First-principles data

Within rev-vdW-DF2, the reaction HCOOH* → CHOH* + O* on Pt(111) is found to have a breaking O-C bond distance at the TS of 2.21 Å, an imaginary frequency of the transition state (magnitude, rigid slab) of 247 cm⁻¹, a net Bader charge of the adsorbate at the transition state of -0.37 e and a zero-point vibrational energy correction to the forward reaction barrier of -0.04 eV.